PBEsol gives tetragonal dihafnium silicide (I4/mcm, No. 140) (at the lattice parameters of Hf2Ga) a DOS within ~0.2 eV of EF of 0.432 states/eV per atom. RPBE gives cubic Pb2 Si1 (Fm-3m, No. 225) an atomic volume of 31.5 Å3/atom. r2SCAN predicts that tetragonal Ru2 Ta3 Ti1 (P4/mmm, No. 123) has a DOS within ~0.2 eV of EF of 0.608 states/eV per atom, a Hill shear modulus of 77.37 GPa, a VRH Young's modulus of 208.2 GPa, a c11 of 309.6 GPa, a c12 of 216.8 GPa and a c13 of 175.6 GPa. PBEsol gives rhombohedral C1 N1 Ti3 (R3m, No. 160) a min. optical phonon freq. at Γ (imag. as negative) of 147.2 cm⁻¹. r2SCAN predicts that trigonal Ag1 Cu1 Ir1 Rh1 (P3m1, No. 156) has a DOS within ~0.2 eV of EF of 0.873 states/eV per atom, a Fermi velocity averaged over the Fermi surface of 4.021 10⁵ m/s, a Hill shear modulus of 74.85 GPa, a VRH Young's modulus of 199.7 GPa, a c11 of 363.2 GPa and a c12 of 156.9 GPa. PW91 gives cubic sodium monosulfide an electron effective mass m* of 0.29 m0. r2SCAN predicts that tetragonal Al3 P1 Sb2 (I-4m2, No. 119) (remark: doubtful: it includes the strain energy of another functional's geometry) has a formation energy from the elements of -0.37 eV per atom. PET-OMat-S (machine-learned potential) gives hexagonal Au1 Ga1 La1 (P63/mmc, No. 194) an atomic volume of 23.9 Å3/atom.